DFT results

compound & case & theory & remark & result \\
\hline
amorphous mixed oxide of indium, gallium and zinc in the atomic proportions 2:1:1 & O atom (bonded to 1 In, 1 Ga and 1 Zn; 2.67 Å from the defect) at interstitial H (charge -1; as a hydroxyl; nearest metals Ga at 2.4 Å, In at 2.7 Å, In at 2.9 Å, Zn at 2.9 Å and In at 3.1 Å) & r2SCAN meta-GGA & not checked against measurements; a learned potential made the glass; the structure isn't a minimum in HSE06; it may ionize in a larger cell; metals trap two of the electrons, and in HSE06 such forms are almost never as stable as charge +1; includes a lasting rearrangement of the glass; without the cell's charged background, about 0.2 eV higher per unit of positive charge; with the core hole its sign may differ & initial-state O 1s binding-energy shift (relative to its element's mean in the defect-free film) -0.47 eV; initial-state O 1s binding-energy shift (relative to the same atom without the defect) -0.35 eV \\
amorphous In-Ga-Zn oxide (In:Ga:Zn = 1:3:6) & O atom (bonded to 1 In, 1 Ga and 2 Zn; 1.85 Å from the defect) at interstitial H (charge -1; as a hydroxyl; nearest metals Zn at 2.4 Å, Zn at 2.4 Å, Zn at 2.6 Å, Zn at 2.7 Å and In at 2.7 Å) & r2SCAN meta-GGA & such values missed their lab check; a learned potential made the glass; it may ionize in a larger cell; metals trap two of the electrons, and in HSE06 such forms are almost never as stable as charge +1 & quadrupole coupling C_Q of ¹⁷O -2.61 MHz; field-gradient asymmetry η 0.51 \\
gaseous SbH2Et & name: ethyldihydridoantimony & ωB97M-V//ωB97X-D3(BJ) & the ion is at best metastable & Sb 5p share of the extra electron's orbital in the relaxed anion 48 %; H 1s share of the extra electron's orbital in the relaxed anion 19 %; C 2p share of the extra electron's orbital in the relaxed anion 14 %; C 2s share of the extra electron's orbital in the relaxed anion 5 %; share of the extra electron's orbital in the relaxed anion that lies outside the free atoms' occupied shells 10 %; root-mean-square radius of the extra electron's orbital in the relaxed anion 2.5 Å \\
amorphous In-Ga-Zn oxide (In:Ga:Zn = 2:3:1) & In atom (bonded to 6 O; 2.52 Å from the defect) at an O vacancy (charge +2; the missing O was bonded to 2 In, 1 Ga and 1 Zn; nearest metals Ga at 1.7 Å, Zn at 2.1 Å, In at 2.4 Å, In at 2.5 Å and In at 3.5 Å) & r2SCAN meta-GGA & not checked against measurements; a learned potential made the glass; includes a lasting rearrangement of the glass; without the cell's charged background, about 0.2 eV higher per unit of positive charge; with the core hole its sign may differ & initial-state In 1s binding-energy shift (relative to its element's mean in the defect-free film) -0.01 eV; initial-state In 1s binding-energy shift (relative to the same atom without the defect) -0.17 eV \\